Computed values

With HSE06, we obtain for CoRh2Pd12 (#12) (remark: doubtful: it includes the strain energy of another functional's geometry) a RhPd4–CoPd4 mixing energy (R-3m endmembers as reference) of -66.25 meV per atom.